1. Zn2CdS3 (Cmc21): DFT-r2SCAN a-axis lattice constant 11.78 Å, b-axis lattice constant 6.804 Å, unit cell dimension c 6.401 Å, theoretical density 4.395 g/cm^3, mean nearest-neighbour distance 2.371 Å
2. rhombohedral ZrSn2Se3S3 (R3, rhombohedral): r2SCAN+D3(BJ) formation energy -0.8 eV/atom
3. monoclinic Cu4SnPbS4Se2 (Cm, monoclinic): DFT (LDA) DOS near EF (about ±0.4 eV) 0.363 states/eV per atom
4. orthorhombic LaCoO3 (Imma, orthorhombic), at 6 GPa: SOGGA DOS near EF (about ±0.2 eV) 0.720 states/eV per atom, near-EF spin polarization -60.07 %, largest on-site spin moment 0.913 μ_B
5. tetragonal La3PdNi2 (P4/mmm, tetragonal): DFT-r2SCAN volume per atom 23 A^3/atom
6. monoclinic NiAlCl6 (C2/m, monoclinic), +4.5% biaxial strain in the (100) plane: DFT-HSE06 computed band gap 0.8 eV
7. tetragonal SrCoZnGa2 (P4/mmm, tetragonal): DFT-r2SCAN reflectance R at λ = 589 nm 51.75 %, index of refraction n for 589 nm light 4.519, Im(ñ) at 589 nm 2.647, index of refraction n for 193 nm light 1.075, Im(ñ) at 193 nm 1.938
8. orthorhombic Y2Pt2In (Immm, orthorhombic): BEEF-vdW volume per atom 23 A^3/atom
9. HgMg2S2Se (P3m1): MACE-MPA-0 (machine-learned potential) lowest ω_opt(Γ) (< 0 if imaginary) 31.05 cm^-1
10. triclinic SrCa2In2As4 (P-1, triclinic), P-1 order: DFT-r2SCAN (remark: doubtful: it includes the strain energy of another functional's geometry) ΔE relative to the C2/m configuration -1.723 meV per atom
11. MnCoLi2 (P4/mmm): PET-OMat-S (machine-learned potential) volume per atom 13 A^3/atom
12. rhombohedral MgLa2SiS6 (R-3, rhombohedral): PBEsol+D3 harmonic mean of the directional hole effective masses 0.533 m₀
13. Sr2CuSb (Fm-3m): PET-OMat-S (machine-learned potential) Hill shear modulus 19.13 GPa, isotropic Young's modulus in the Voigt–Reuss–Hill (VRH) scheme 48.15 GPa, elastic tensor component C11 64.99 GPa, elastic tensor component C12 17.34 GPa, elastic tensor component C44 16.51 GPa, ν (Hill average) 0.259
14. CoAl2SO8 (Cmmm): PBEsol+SOC DOS near EF (about ±0.4 eV) 0.245 states/eV per atom, largest on-site spin moment 0.652 μ_B, maximum absolute site-resolved orbital moment m_orb 0.004 μ_B
15. tetragonal AuAlTi2O6 (P4/mmm, tetragonal): DFT-PBEsol lowest ω_opt(Γ) (< 0 if imaginary) -354.9 cm^-1
16. tetragonal CaCo2Ge2 (I4/mmm, tetragonal): DFT-HSE06 DOS near EF (about ±0.4 eV) 0.239 states/eV per atom